Computed values

Task: estimate the TM result for Sc2ZrIn in P4/mmm.
Answer: density of electronic states g(E) within roughly 0.2 eV on either side of the Fermi level 0.915 states/eV per atom and mean Fermi velocity ⟨vF⟩ 2.952 10⁵ m/s

Q: What does PBEsol give for Nb2VMo in F-43m?
A: The density of electronic states g(E) within roughly 0.2 eV on either side of the Fermi level is 1.163 states/eV per atom and the mean Fermi velocity ⟨vF⟩ is 5.030 10⁵ m/s.

Q: What does optB88-vdW give for SrPt3P in I4mm?
A: The density of electronic states g(E) within roughly 0.2 eV on either side of the Fermi level is 0.717 states/eV per atom.

Task: estimate the PBEsol result for ZrNi4Cu in F-43m.
Answer: density of electronic states g(E) within roughly 0.2 eV on either side of the Fermi level 0.624 states/eV per atom, isotropic shear modulus μ (Hill approximation) 94.43 GPa, Young's modulus (Voigt–Reuss–Hill average) 244.8 GPa, elastic tensor component C11 306.6 GPa, elastic tensor component C12 146.9 GPa and elastic tensor component C44 105.6 GPa

Q: What does vdW-DF3-opt2 give for LaC8 in P6/mmm?
A: The density of electronic states g(E) within roughly 0.2 eV on either side of the Fermi level is 0.191 states/eV per atom.

Task: estimate the r2SCAN+SOC result for Rb2Cd2H4ClF in I4/mmm.
Answer: density of electronic states g(E) within roughly 0.2 eV on either side of the Fermi level 0.055 states/eV per atom

Task: estimate the r2SCAN result for ordered CaZnGe0.5Sn0.5 in P-6m2 (cell parameters taken from Sr2Zn2GeSn).
Answer: density of electronic states g(E) within roughly 0.2 eV on either side of the Fermi level 0.272 states/eV per atom

Q: What does BEEF-vdW give for SrRhSb in P6_3/mmc?
A: The density of electronic states g(E) within roughly 0.2 eV on either side of the Fermi level is 0.940 states/eV per atom.